DFT results

At the LDA level, Cd2PbS2Te in P3m1 shows an E_form of -0.42 eV/atom.
According to LDA+U, Br2 Cl2 Rb2 Zn1 in #139 has a directional harmonic mean hole mass ⟨1/m_h*⟩⁻¹ of 1.833 m0.
According to GGA-PBEsol, Ta4VN5 in P-6m2 has a mean atomic volume of 10.2 Å3/atom.
At the DD-RSH-CAM level, Cs1 H4 K1 Rb2 in #123 shows a calculated lowest direct band-gap energy E_dir of 4.898 eV.
At the GGA-PBEsol level, Ca1 Cl2 Hg1 in #166 shows an effective mass of electrons of 0.43 m0.
According to PET-OMat-S (machine-learned potential), Si1 Sn1 in #8 (at 6 GPa) (remark: without LO-TO splitting) has an ω_max(Γ) of 487 cm-1.
At the HSE level, InGa3P3Sb in P3m1 (+1.6% biaxial strain in the (11-20) plane, other dimensions held) shows a calculated bandgap energy of 0.25 eV.
At the LDA level, Al1 Zr5 in #65 shows a density of electronic states g(E) within roughly 0.4 eV on either side of the Fermi level of 1.153 states/eV per atom.
According to r²SCAN, Ba2GaNbO6 in I4/mmm (on the lattice of Sr2GaNbO6) (remark: without LO-TO splitting) has an ω_max(Γ) of 848 cm-1.
When CaF2 (Fm-3m) is measured, the formation enthalpy is -1219.6 kJ/mol (fluorite, 298 K). At the r2SCAN+D3(BJ) level, fluorite calcium fluoride (started as fluorite) (remark: doubtful: it includes the strain energy of another functional's geometry) shows an E_form of -4.30 eV/atom.
According to r²SCAN, Cd1 Ga6 Hf3 Zn2 in #12 has a mean nearest-neighbour (NN) distance of zinc for a coordination number of 12 of 2.863 Å and a mean nearest-neighbour (NN) distance of cadmium for a coordination number of 12 of 2.897 Å.
At the GGA-PBEsol level, In2Ga5N7 in R3m shows a Debye temperature from elastic constants of 507.3 K.